First-principles data

compound	symmetry	functional	calculated energy band gap [eV]	experiment
T1-Mo5Si3	-	r2SCAN	0.00	band gap 0 eV (metallic, no gap)
AgLiSc2	No. 129	PBE	0.00	-
CoNS	No. 29	HSE06	2.60	-
F6PbRbY	No. 174	r2SCAN	5.43	-
Al2RaSe4	No. 97	HSE06	4.09	-
F6LuNaTl2	No. 87	HSE06	5.65	-
CuNa2P	No. 63	DD-r2SCANH with spin-orbit coupling	1.40	-
BiBrHgO2	No. 15	HSE06	2.85	-
CdF6GaLi	No. 163	r2SCAN	5.42	-
F6KMn2	No. 5	r2SCAN	0.05	-
CrS2Tl	No. 160	HSE06+D3	0.31	-
O5Ra4Sr	No. 166	HSE06	3.25	-